Simulation summary

| Crystal | Space group | Case | Method | Surface energy [J/m²] |
|---|---|---|---|---|
| (10-11)-oriented trigonal strontium magnesium nitride SrMg2N2 surface | P-3m1 | - | DFT-r2SCAN | 0.8 |
| (321)-oriented cubic strontium manganese oxide SrMn7O12 surface | Im-3 | - | DFT-r2SCAN | 1.3 |
| (102)-oriented tetragonal gold indium telluride AuInTe2 surface | I-42d | - | r2SCAN+rVV10 | 0.4 |
| Nd2MnGa6 | Fm-3m | (111) surface | DFT-r2SCAN | 1.2 |
| (100)-oriented tetragonal lanthanum rhodium palladium germanide LaRhPdGe2 surface | P4/nmm | - | DFT-r2SCAN | 1.2 |
| Mo3Ir | Pm-3n | (110) surface | DFT (LDA) | 3.4 |
| TlBiP2S6 | P21 | (10-1) surface | r2SCAN+rVV10 | 0.2 |
| (011)-oriented orthorhombic indium aluminum antimonide In2AlSb3 surface | Imm2 | - | r2SCAN+rVV10 | 0.7 |
| MgCuP | F-43m | (331) surface | DFT-r2SCAN | 0.7 |
| SiTeS | C2/m | (10-1) surface | DFT-r2SCAN | 0.0 |
| (100)-oriented tetragonal zirconium cobalt silicide Zr4Co4Si7 surface | I4/mmm | no spin | DFT-r2SCAN | 2.2 |
| Li4Sr3Ge2N6 | C2/m | (010) surface | DFT-r2SCAN | 1.0 |
| (001)-oriented tetragonal mercury beryllium selenide Hg3BeSe4 surface | I-42m | - | r2SCAN+rVV10 | 0.3 |
| (40-1)-oriented monoclinic gallium titanium oxide Ga2Ti7O6 surface | C2/m | - | DFT-r2SCAN | 1.3 |
| (100)-oriented triclinic Ba3O9Sb2Sr surface | P-1 | - | DFT-r2SCAN | 1.0 |
| MgWRu2 | Fm-3m | (221) surface | DFT-r2SCAN | 2.9 |
| (120)-oriented orthorhombic ordered In0.5Al0.5N surface | Pmc21 | - | DFT-r2SCAN | 1.8 |
| (010)-oriented orthorhombic Mn-Pd compound Mn3Pd5 surface | Cmmm | - | DFT-r2SCAN | 1.7 |
| (130)-oriented orthorhombic rubidium gadolinium copper telluride RbGd2CuTe4 surface | Cmcm | - | DFT-r2SCAN | 0.3 |
| (02-21)-oriented rhombohedral Fe-Ga compound FeGa surface | R-3m | - | DFT-r2SCAN | 1.6 |
| (10-12)-oriented hexagonal Si2Ta surface | - | - | DFT-r2SCAN | 2.3 |
| (112)-oriented orthorhombic vanadium boride V3B4 surface | Immm | - | DFT-r2SCAN | 3.0 |
| (001)-oriented orthorhombic sodium uranium oxide NaUO3 surface | Pnma | - | DFT-r2SCAN | 1.1 |
| (110)-oriented cubic F3Mg3N surface | Pm-3m | - | DFT-r2SCAN | 1.4 |